DFT results

We ran r2SCAN+D3(BJ) on niobium oxydichloride (C2/m, no. 12) and found that its formation energy is -2.11 eV per atom. Experiment gives NbOCl2 (C2) a formation enthalpy of -185.1 kcal/mol (298 K).

We ran r²SCAN on aluminum antimonide (R-3m, no. 166) (at 4 GPa) and found that its change in volume is -5.772 %.

When Mn2VSi (P4/mmm, no. 123) (+1.5% biaxial strain in the (001) plane) is calculated with GGA-PBEsol, the density of states within about 0.2 eV of the Fermi level is 0.796 states/eV per atom, the mean Fermi velocity is 2.407 10⁵ m/s, the spin polarisation near the Fermi level is -55.11 %, the largest spin moment on one atom is 0.567 μB, the magnetocrystalline anisotropy (positive for an easy axis) is 0.000 meV/atom and the magnetocrystalline anisotropy per volume (positive for an easy axis) is 0.003 MJ/m³.

We ran HSE on AlTa5 (C2/m, no. 12) (at 9 GPa) and found that its density of states within about 0.2 eV of the Fermi level is 0.540 states/eV per atom.

When CaIn3 (Pm-3m) is calculated with DFT-LDA (remark: without LO-TO splitting), the highest zone-center phonon frequency is 194 cm⁻¹.

We ran r2SCAN+D3(BJ) on C12H16NiO2S8 (P-1, no. 2) (at 2 GPa) (remark: doubtful) and found that its hole mass (harmonic mean over directions) is 1.409 m_e.

When AgSrTeCl (P4/nmm, no. 129) is calculated with WC, the mean electron effective mass is 0.19 electron masses.

When PbZr5Se8 (C2/m, no. 12) is calculated with r2SCAN+rVV10, the mean distance from the Zr site to its 6 nearest neighbours is 2.755 Å.

We ran HSE on Ga2HgZnBa (Imm2, no. 44) and found that its lowest optical phonon at the zone centre (negative if imaginary) is 55.03 cm⁻¹.

When Ir2Rh3Ag (P3m1) is calculated with PET-OMat-S (machine-learned potential), the bulk modulus is 221 GPa.

We ran r²SCAN on MoNb2HfC4 (C2/m, no. 12) (-1.5% uniaxial strain along [001]) and found that its longest distance from Nb to its first shell of neighbours is 2.250 Å and its mean transverse strain is 0.392 %.

We ran SevenNet-0 (machine-learned potential) on AlIn6As2Sb5 (Cm, no. 8) and found that its lowest optical phonon at the zone centre (negative if imaginary) is 34.59 cm⁻¹.

We ran WC on MoSc2O6 (I-42m, no. 121) and found that its theoretical smallest direct gap is 3.281 eV.

When In2NaAgTe4 (I-42m, no. 121) is calculated with SCAN, the theoretical smallest direct gap is 0.503 eV.

When Au2Cr (Pnma, no. 62) (at 3 GPa) is calculated with PBEsol+DMFT, the largest lasting moment of a d shell in the paramagnet is 4.331 μB and the largest instantaneous moment of a d shell is 4.416 μB.

We ran GGA-PBEsol on In5B3As5Sb3 (R3m) and found that its theoretical band gap is 0.00 eV.

When anti-CdI2-type dititanium oxide (+6.75% shear strain between [0001] and [1-100]) is calculated with revTPSS, the density of states within about 0.2 eV of the Fermi level is 0.376 states/eV per atom and the mean Fermi velocity is 3.768 10⁵ m/s.

When AlPtFe2C (P4/mmm, no. 123) is calculated with HSE (remark: doubtful), the volume is 12.4 Å³ per atom.

We ran GGA-PBEsol on K2CP2 (C2/m) and found that its hole mass (harmonic mean over directions) is 1.233 m_e.

When Ac2NOCl (P3m1) is calculated with DD-RSH-CAM, the theoretical smallest direct gap is 4.157 eV.

We ran MACE-MPA-0 (machine-learned potential) on Mo2Al3Nb4 (P-3m1, no. 164) and found that its shear modulus (Hill average) is 42.28 GPa, its Young's modulus (Hill average) is 118.3 GPa, its elastic constant C11 is 247.4 GPa, its elastic constant C12 is 175.5 GPa, its elastic constant C13 is 145.3 GPa and its elastic constant C33 is 331.5 GPa.

We ran vdW-DF-cx on RhMn2Se4 (C2/m, no. 12) (spins 120° spiral) and found that its net magnetic moment is 0.00 μB per atom.

When Cu2TeI6 (R-3, no. 148) is calculated with PET-MAD-S 1.6+D3(BJ) (machine-learned potential), the formation energy is -0.37 eV per atom.

We ran MACE-MPA-0+D3(BJ) (machine-learned potential) on Cd2CaK2Te4 (C2/m, no. 12) and found that its shear modulus (Hill average) is 10.79 GPa, its Young's modulus (Hill average) is 27.33 GPa, its Poisson's ratio (Hill average) is 0.267, its longitudinal speed of sound in a polycrystal is 2.688 km/s, its transverse speed of sound in a polycrystal is 1.516 km/s and its elastic Debye temperature is 155.7 K.

We ran PBEsol+DMFT on Na3CrH6 (C2/m) and found that its largest lasting moment of a d shell in the paramagnet is 3.282 μB and its largest instantaneous moment of a d shell is 3.460 μB.

When SnCs2F2Br4 (C2/m, no. 12) is calculated with vdW-DF-cx, the volume is 31.7 Å³ per atom.

We ran r²SCAN on ZnHgMg2S4 (P3m1, no. 156) and found that its formation energy is -1.10 eV per atom.

We ran GGA-PBEsol on RhPbBaGe2 (I4mm, no. 107) (remark: without LO-TO splitting) and found that its highest zone-center phonon frequency is 219 cm⁻¹.

When Zr2Hf2S5Se3 (Pm, no. 6) is calculated with GLLB-SC, the mean electron effective mass is 0.51 electron masses.

When TiIn2F6 (P-3m1, no. 164) is calculated with r²SCAN (remark: doubtful), the mean electron effective mass is 6.60 electron masses.

We ran r²SCAN on vanadium pentafluoride (P4/n, no. 85) and found that its theoretical band gap is 3.62 eV.

We ran HSE on TiHfSi2C4 (P3m1, no. 156) (remark: doubtful: it includes the strain energy of another functional's geometry) and found that its formation energy is -0.17 eV per atom.